Computed values

| crystal | space group | system | method | remark | Seebeck coefficient at 600 K and a carrier concentration of 1e+18 cm⁻³ [μV/K] | Seebeck coefficient at 600 K and a carrier concentration of 1e+19 cm⁻³ [μV/K] | Seebeck coefficient at 600 K and a carrier concentration of 1e+20 cm⁻³ [μV/K] | Seebeck coefficient at 600 K and a carrier concentration of 1e+21 cm⁻³ [μV/K] |
|---|---|---|---|---|---|---|---|---|
| tetragonal Ru2CaP2 | #139 | p-type conduction | r2SCAN + spin-orbit coupling | The undoped crystal's own electrons and holes change the coefficient by 10 μV/K or more up to 10²¹ per cm³ at 300 K, up to 10²¹ at 600 K and up to 10²¹ at 900 K, and the second set's often at heavier doping and lower temperature too. Those values, of which some even have their sign reversed, hang on the overlap, and on giving electrons and holes the same relaxation time. r2SCAN can close a real gap. HSE06 gives these bands no gap | -2 | -2 | -2 | -2 |